Simulation summary

Calculations on Nb3VO10 in Pm with HSE06+D3(BJ) (remark: doubtful: it includes the strain energy of another functional's geometry) yield an energy of mixing from V2O5 and Nb2O5 in the P21/m structure of 31.16 meV/atom.